Calculated properties

Within r2SCAN+rVV10//rev-vdW-DF2, SiH4 adsorbed on Rh(111) precovered with 2.5 Me-amd per nm² (1.57 nm² cell, Me-amd: N,N'-dimethylacetamidinate) (remark: the same calculation in rev-vdW-DF2 missed its lab check on clean surfaces; it may split as it lands; the slab's lower magnetic state isn't used) is found to have an adsorption energy (negative if bound) of -0.17 eV.
Within PBEsol on HSE06 geometries, the C_{N}–C_{B} complex in h-BN (at the measured lattice, charge -1, spin 1/2, about C2v symmetry, nucleus: C with 1 C at 1.40 Å and 2 N at 1.41 to 1.42 Å, part of the defect and with the most spin) is found to have an isotropic ¹³C hyperfine coupling a of 29.9 MHz, an axial ¹³C hyperfine coupling b (A∥ = a + 2b) of 37.2 MHz and a net spin on the atom (in its Voronoi cell) of 0.306 electrons.
Within DFT (PBEsol), a 6-atom Nb cluster adsorbed on Si(111) whose top Si atoms each carry one CH3 (lowest form found, unreacted with the surface) (remark: the same calculation in r2SCAN+rVV10 missed its lab check; may include a change of the surface itself; rests on an intact structure that is metastable against reacting with the surface; the program warned about an electronic state) is found to have a binding energy per atom against free atoms (positive if bound) of 4.82 eV.
Within r2SCAN on HSE06 geometries, the H_{i}–Va_{Al} complex in θ-Al2O3 (charge +1, spin 3/2, on the Al site with 4 O at a mean 1.77 Å, about Cs symmetry, nucleus: H with 1 O at 0.96 Å, part of the defect, 6.31 Å from the atom with the most spin) is found to have an isotropic ¹H hyperfine coupling a of -0.09 MHz, an axial ¹H hyperfine coupling b (A∥ = a + 2b) of 0.77 MHz and a net spin on the atom (in its Voronoi cell) of 0.000 electrons.